Computed values

M06-SX predicts that Li2PbGeSe2S2 (Fmm2) (remark: doubtful: it includes the strain energy of another functional's geometry) has an energy of mixing ΔE_mix (reference states: Li2PbGeSe4 and Li2PbGeS4, both in space group I-42m) of 4.716 meV atom⁻¹.